Within HSE06@PBE, a carbon-for-nitrogen substitution in wurtzite aluminum nitride (P6₃mc) (5.56% C doping) is found to have a calculated largest energy gap near the Fermi level of 3.511 eV, a total magnetization of the cell of 1 μB and a maximum site-projected spin moment of 0.177 μB. In experiments on undoped AlN (2H, P63mc), the band gap is 6.2 eV (300 K).
A neutral Ga vacancy (site 6 of 6) in Ga6As5Sb (P1) (24-atom cell) was studied in DFT (PBEsol), where its mean outward relaxation of the nearest neighbours around the defect equals -0.285 Å and its maximum host-atom displacement equals 0.501 Å.
A neutral vacant sulfur site in trigonal MoSSe₃Ti (P3m1) (calculated in a cell of 24 atoms) was studied in DFT (LDA), where its mean density of states in a window of roughly ±0.4 eV centred on E_F equals 0.403 states/eV per atom.
a (112̄0)-oriented trigonal magnesium phosphide surface (P3̄m1) (8.3 Å thick film) was studied in MACE-MPA-0 (machine-learned potential), where its surface energy γ equals 0.79 J/m2.
Within AM05, a (110)-oriented cubic Au₂CaCd surface (Fm3̄m) (7.3 Å thick film) is found to have a work function Φ of 3.13 eV.
Within DFT (PBEsol), a (112̄0)-oriented trigonal ordered AlP₀.₅As₀.₅ surface (P3m1) (6.0 Å thick film) is found to have a calculated minimum direct band gap of 1.365 eV.
A (100)-oriented film of AgAl₃ (approx. thickness: 10 Å, orientation: {111} (parent cubic basis), substitution: In for outermost Al) was studied in DFT (LDA) (remark: doubtful), where its mean density of states in a window of roughly ±0.2 eV centred on E_F equals 0.414 states/eV per atom.
Within DFT (LDA), orthorhombic TaW (Cmmm) is found to have a unit-cell edge length a of 3.184 Å, a b-axis lattice constant of 4.542 Å, a c-axis length of 4.466 Å, a density ρ of 18.76 g cm⁻³, an average distance from each atom to its closest neighbor of 2.742 Å and a shortest interatomic contact of 2.742 Å.
Within DFT (LDA), a neutral vacant magnesium site in orthorhombic MgO₄Sn₂ (Imma) (28-atom supercell, referenced to the pure elements) is found to have a formation energy E_f of 4.29 eV.
Neutral antisite bismuth on the indium sublattice in tetragonal BiIn₂Sb (P4mm) (calculated in a cell of 32 atoms) was studied in PBE+D3(BJ), where its mean outward relaxation of the nearest neighbours around the defect equals 0.047 Å and its maximum host-atom displacement equals 0.098 Å.
Within DFT (PBE), monoclinic Al₂As₂GaP (Pm) is found to have a unit-cell edge length a of 6.928 Å, a b-axis lattice constant of 4.004 Å and a c-axis length of 9.800 Å.
Within DFT (PBEsol), tetragonal ordered Mg₀.₅Zn₀.₅O (P4̄m2) is found to have a calculated largest energy gap near the Fermi level of 1.790 eV and a calculated occupied-unoccupied gap of 1.790 eV. Measurements on Mg0.5Zn0.5O (alloy) find a band gap of 4.5 eV (film, metastable solid solution).
The (110) surface of orthorhombic tridymite (silica) (C222₁) (4.3 Å thick film) was studied in DFT (PBEsol), where its surface energy γ equals 0.54 J/m2. In experiments on SiO2 (amorphous), the mean surface energy is 0.259 J/m² (296 K, surface enthalpy, dried precipitated silica gel, heat of solution calorimetry).
Within PBE+D3(BJ), α-SnO (P4/nmm) is found to have a unit-cell edge length a of 3.837 Å and a c-axis length of 4.742 Å. In the lab, it shows a = 3.81 Å (tP4).
a (100)-oriented tetragonal ordered Cd₀.₂Zn₀.₈S surface (I4̄m2) (5.9 Å thick film) was studied in DFT (PBE), where its surface energy γ equals 0.43 J/m2.
Within DFT (r2SCAN), monoclinic AlB₃Ga₂P₆ (Cm) (remark: doubtful: it includes the strain energy of another functional's geometry) is found to have an E_form of -0.24 eV/atom.
Within DFT (PBEsol), a (100)-oriented tetragonal sodium iron arsenide surface (P4/nmm) (7.9 Å thick film) (remark: doubtful) is found to have a calculated band gap E_g of 0.00 eV.
Within revPBE+D3(BJ), an ultrathin sheet of rhombohedral ordered In₀.₅Ga₀.₅S (R3m) (2L) is found to have an electron band mass of 0.22 m0.
Within DFT (PBEsol), a neutral Cl vacancy (6-fold site) in Li6ZnCl8 (Fm-3m) (30-atom cell, from the pure elements) is found to have a formation energy E_f of 4.62 eV.
a (112̄0)-oriented rhombohedral CdPbSSe surface (R3m) (4.1 Å thick film) was studied in HSE06@PBE, where its electron affinity equals 3.01 eV.
Within MACE-MPA-0 (machine-learned potential), trigonal NiRu₂ (P3̄m1) is found to have a mean atomic volume of 13.2 A^3/atom.
A bismuth-for-tin substitution (site 1 of 2) in rhombohedral ordered Mg₀.₅Cd₀.₅SnO₃ (R3) (site fraction 1/8) was studied in RPBE, where its total magnetization of the cell equals 0.925 μB and its maximum site-projected spin moment equals 0.134 μB.
Within PBE0@PBE, an ultrathin sheet of tetragonal O₂PbSn (P4/nmm) (4L) is found to have an electron affinity of 2.22 eV.
VMoCo3Ni (C2) was studied in PET-OMat-S (machine-learned potential), where its VRH shear modulus G equals 84.62 GPa, its isotropic Young's modulus in the Voigt–Reuss–Hill (VRH) scheme equals 223.8 GPa, its highest Gamma-point phonon wavenumber of the calculated cell equals 286.8 cm⁻¹, its formation energy referenced to the C2/m phases of VMoNi₄ and VMoCo₄ equals 6.254 meV/atom, its isotropic Poisson ratio (VRH) equals 0.323 and its v_L (polycrystal) equals 5.994 km/s.
Al substituting for Zn (site 1 of 3) in Ag3Zn3Sn2 (Pm) (under -0.5% of biaxial strain in the (010) plane (on the ordered crystal's own axes), 16.7% Al) was studied in WC, where its mean density of states in a window of roughly ±0.4 eV centred on E_F equals 0.292 states/eV per atom.
Within PBE+D3(BJ), In3Ga3Se4Te2 (Cm) is found to have an electron band mass of 0.08 m0.
Within DFT (PBEsol), rhombohedral GaSb₂Sc (R3̄m) is found to have a unit-cell edge length a of 3.878 Å and a c-axis length of 22.07 Å.
Within DFT (LDA), tetragonal PbSe₂Sn (P4/mmm) is found to have a formation energy referenced to the Fm3̄m phases of PbSe and SnSe of 3.704 meV/atom.
Within DFT (r2SCAN), tetragonal O₄SnZr (I4₁/a) (remark: doubtful: the cell and its end members may not have kept one structure) is found to have a formation energy referenced to the P42/nmc phases of ZrO₂ and SnO₂ of -20.60 meV/atom.
a (110)-oriented tetragonal Al₂NiRh surface (P4/mmm) (6.3 Å thick film) was studied in DFT (PBE), where its work function Φ equals 4.74 eV.
Within optB86b-vdW, an iron-for-copper substitution in β-brass (CuZn) (25% Fe doping) is found to have a mean density of states in a window of roughly ±0.4 eV centred on E_F of 0.337 states/eV per atom, a DOS spin polarization near E_F of 18.09 %, a total magnetization of the cell of 0.845 μB and a maximum site-projected spin moment of 1.182 μB.
The (11-20) surface of Al2NP (P3m1) (8.7 Å film) was studied in DFT (PBE), where its average distance from each atom to its closest neighbor equals 1.987 Å, its film thickness t from the outermost nuclear positions equals 8.069 Å and its shortest interatomic contact equals 1.812 Å.